First-principles data

r²SCAN gives Sc$_3$Ru$_4$Sb (R$\bar{3}$m, No. 166) an elastic constant (C11) of 263 GPa, an elastic constant (C12) of 120 GPa, an elastic constant (C13) of 127 GPa, an elastic constant (C33) of 261 GPa, an elastic constant (C44) of 86.3 GPa and an elastic constant (C14) of 14.6 GPa.
r2SCAN+rVV10 predicts that La4SbTe2S (P2/m) has a bulk modulus of 64 GPa.
r²SCAN predicts that Sr$_2$Pd$_3$Bi (R$\bar{3}$m, No. 166) has a states at the Fermi level of 0.35 per eV per atom.
r2SCAN+rVV10 predicts that ordered Cs$_{0.75}$Rb$_{0.25}$O$_2$ (I$\bar{4}$2m, No. 121) has a mean electron effective mass of 26.00 m_e.
r2SCAN+U predicts that Pu$_2$O$_2$Cl$_5$ (Cmmm, No. 65) has a mean Bader charge (Pu) of 2.47 e, a mean Bader charge (O) of -0.98 e and a mean Bader charge (Cl) of -0.60 e.
HSE06 gives Ba$_2$CmWO$_6$ (C2/m, No. 12) a calculated band gap of 0.79 eV.
GW (G0W0@r2SCAN) gives Ba$_3$IrO$_6$ (C2/m, No. 12) a calculated least direct gap of 1.87 eV, a quasiparticle weight at valence top of 0.70 and a quasiparticle weight at conduction bottom of 0.72.
r²SCAN predicts that Mg2WRh3 (P4/mmm) has a mean Bader charge (Mg) of 1.58 e, a mean Bader charge (W) of 0.86 e and a mean Bader charge (Rh) of -1.34 e.